Simulation summary

Compound, Case, Method, Remark, ΔG⦵ at 25 °C [kJ mol⁻¹]
"aqueous conversion of [WO3(C2H4O2)(H2O)]²⁻ (distorted octahedral, singlet, ligand bound by 2 alcohol O) to [WO3(C2H4O2)]²⁻ (trigonal bipyramidal, singlet, ligand bound by 2 alcohol O)", "balanced by liquid water; ligand, in any protonation state: ethylene glycol", PBE0-D3(BJ)/SMD//B3LYP-D4 with no outer waters, not checked against measurements, -17.8
"aqueous conversion of [Sc(C2H5O7P2)(H2O)4] (pentagonal bipyramidal, singlet, ligand bound by 3 phosphoryl O, protonated at alcohol O and phosphoryl O) to [Sc(C2H6O7P2)(OH)(H2O)3] (octahedral, singlet, ligand bound by 2 phosphoryl O, protonated at alcohol O and phosphoryl O ×2)", "balanced by liquid water; ligand, in any protonation state: 1-hydroxyethane-1,1-diphosphonate", ωB97M-V/SMD//B3LYP-D4 with no outer waters, not checked against measurements, 8.1
"aqueous conversion of [Ce(C2HO4)(H2O)8]³⁺ (capped square antiprismatic, singlet, ligand bound by 1 carboxyl O, protonated at carboxyl O) to [Ce(C2HO4)(H2O)7]³⁺ (capped square antiprismatic, singlet, ligand bound by 2 carboxyl O, protonated at carboxyl O)", "balanced by liquid water; ligand, in any protonation state: oxalate", PBE0-D3(BJ)/SMD//B3LYP-D4 with no outer waters, not checked against measurements, -18.4
"aqueous conversion of [Sc(NO3)(OH)(H2O)4]⁺ (distorted pentagonal bipyramidal, singlet, ligand bound by 2 O) to [Sc(NO3)(OH)(H2O)3]⁺ (octahedral, singlet, ligand bound by 2 O)", "balanced by liquid water; ligand, in any protonation state: nitrate", PBE0-D3(BJ)/SMD//B3LYP-D4 with no outer waters, not checked against measurements, 15.5
"aqueous conversion of [ReO3(C2H4O2)(OH)] (trigonal bipyramidal, singlet, ligand bound by 1 carboxyl O, protonated at carboxyl O) to [ReO3(C2H3O2)(H2O)] (octahedral, singlet, ligand bound by 2 carboxyl O)", "balanced by liquid water; ligand, in any protonation state: acetate", ωB97M-V/SMD//B3LYP-D4 with 12 explicit outer waters and a learned potential's vibrations, not checked against measurements; unsure by about 10 kJ/mol, 4.0
"the aqueous conversion of [WO(C6H4O2)(C6H5O2)2] (distorted octahedral, singlet, ligand bound by 4 phenolic O and 1 phenolic OH, protonated at coordinated phenolic O and phenolic O) to [WO(C6H4O2)(C6H5O2)2(H2O)] (octahedral, singlet, ligand bound by 4 phenolic O, protonated at phenolic O ×2)", "balanced by liquid water; ligand, in any protonation state: catecholate", r2SCAN-D4/SMD//B3LYP-D4 with no outer waters, not checked against measurements, 11.8